DFT (r2SCAN) run on intermetallic CsAu3Ga2(011) (Pnma, #62) finished: electron work function = 3.02 eV